{"formula": "gaseous SiOFBr", "case": "name: bromofluorooxosilicon", "xc": "ωB97M-V without VV10//ωB97X-D3(BJ)", "μ [D]": 3.19}
{"formula": "gaseous NbEtCl4", "xc": "PBE0-D3(BJ)", "electric dipole moment [D]": 1.88, "E_HOMO [eV]": -8.26, "calculated frontier orbital energy gap [eV]": 4.58, "ZPE [kJ mol⁻¹]": 184.5, "S° at T = 298 K [J/(mol K)]": 442, "strongest infrared absorption peak, harmonic wavenumber [cm⁻¹]": 395}
{"formula": "gaseous LuS", "case": "name: lutetium monosulfide", "xc": "ωB97M-V without VV10//ωB97X-D3(BJ)", "μ [D]": 6.64}
{"formula": "isolated neutral B–I diatomic system", "case": "lowest electronic state found, positive if the I end is positive", "xc": "scalar-relativistic r²SCAN", "dipole moment at R = 0.2 Å [D]": -2.12, "dipole moment at R = 0.25 Å [D]": -2.05, "dipole moment at R = 0.3 Å [D]": -2.40, "dipole moment at R = 0.35 Å [D]": -3.32, "dipole moment at R = 0.4 Å [D]": 3.23, "dipole moment at R = 0.45 Å [D]": 2.94}
{"formula": "an isolated pair of neutral Na and Xe atoms", "case": "lowest electronic state found, positive if the Xe end is positive", "xc": "scalar-relativistic r²SCAN", "dipole moment at R = 3.25 Å [D]": 2.01, "dipole moment at R = 3.5 Å [D]": 1.49, "dipole moment at R = 3.75 Å [D]": 1.04}
{"formula": "gaseous ZnF", "xc": "PBE0-D3(BJ)", "electric dipole moment [D]": 2.98, "E_HOMO [eV]": -6.91, "calculated frontier orbital energy gap [eV]": 3.27, "ZPE [kJ mol⁻¹]": 3.6, "S° at T = 298 K [J/(mol K)]": 233, "strongest infrared absorption peak, harmonic wavenumber [cm⁻¹]": 608}
{"formula": "gaseous GeCl3(dmae)", "case": "name: trichloro(2-dimethylaminoethoxy)germane", "xc": "ωB97M-V without VV10//ωB97X-D3(BJ)", "μ [D]": 7.17}
{"formula": "isolated neutral He–Mg diatomic system", "case": "lowest electronic state found, positive if the Mg end is positive", "xc": "scalar-relativistic r²SCAN", "dipole moment at R = 2 Å [D]": -2.24, "dipole moment at R = 2.2 Å [D]": -1.73, "dipole moment at R = 2.4 Å [D]": -1.29, "dipole moment at R = 2.6 Å [D]": -0.93, "dipole moment at R = 2.8 Å [D]": -0.67, "dipole moment at R = 3 Å [D]": -0.47}
{"formula": "gaseous Si(OMe)2(OEt)", "case": "name: ethoxodimethoxosilicon", "xc": "ωB97M-V without VV10//ωB97X-D3(BJ)", "μ [D]": 0.37}
{"formula": "gaseous Ga(MeCp)Me", "case": "name: methyl(methylcyclopentadienyl)gallium", "xc": "ωB97M-V without VV10//ωB97X-D3(BJ)", "μ [D]": 0.93}
{"formula": "gaseous Mo(NtBu)2(StBu)2", "xc": "PBE0-D3(BJ)", "electric dipole moment [D]": 1.69, "E_HOMO [eV]": -6.13, "calculated frontier orbital energy gap [eV]": 4.66, "ZPE [kJ mol⁻¹]": 1315.7, "S° at T = 298 K [J/(mol K)]": 770, "strongest infrared absorption peak, harmonic wavenumber [cm⁻¹]": 1267}
{"formula": "gaseous InMe(NMe2)", "case": "name: (dimethylamido)(methyl)indium", "xc": "ωB97M-V without VV10//ωB97X-D3(BJ)", "μ [D]": 0.55}
{"formula": "gaseous Al(SiH3)Cl2", "case": "name: dichloro(silyl)aluminium", "xc": "ωB97M-V without VV10//ωB97X-D3(BJ)", "μ [D]": 1.49}
{"formula": "gaseous WH2Cl", "case": "name: chlorodihydridotungsten", "xc": "ωB97M-V without VV10//ωB97X-D3(BJ)", "μ [D]": 1.52}
{"formula": "isolated neutral Mg–Tc diatomic system", "case": "lowest electronic state found, positive if the Tc end is positive", "xc": "scalar-relativistic r²SCAN", "dipole moment at R = 1.1 Å [D]": -0.43, "dipole moment at R = 1.2 Å [D]": -0.21, "dipole moment at R = 1.3 Å [D]": 0.02, "dipole moment at R = 1.4 Å [D]": 1.34, "dipole moment at R = 1.5 Å [D]": 0.47, "dipole moment at R = 1.6 Å [D]": 0.37}
{"formula": "gaseous AlCl2(NHMe)", "xc": "PBE0-D3(BJ)", "electric dipole moment [D]": 2.34, "E_HOMO [eV]": -7.31, "calculated frontier orbital energy gap [eV]": 6.40, "ZPE [kJ mol⁻¹]": 152.3, "S° at T = 298 K [J/(mol K)]": 361, "strongest infrared absorption peak, harmonic wavenumber [cm⁻¹]": 614}